Computed values

Crystal, System, Method, Remark, Principal ¹¹B hyperfine value (smallest in size) [MHz], Principal ¹¹B hyperfine value (middle in size) [MHz], Principal ¹¹B hyperfine value (largest in size) [MHz], Core-polarization part of the isotropic ¹¹B hyperfine coupling [MHz]
c-BN, "(O_N + C_N) complex, charge +1, spin 1/2, about C1 symmetry, nucleus: B with 1 C at 1.53 Å, 2 N at 1.53 to 1.54 Å and 1 O at 1.67 Å, 1.53 Å from the atom with the most spin", hybrid DFT (HSE06), in a test radical the isotropic part was over 25% off the all-electron value, -11.7, -16.8, -18.0, 0.66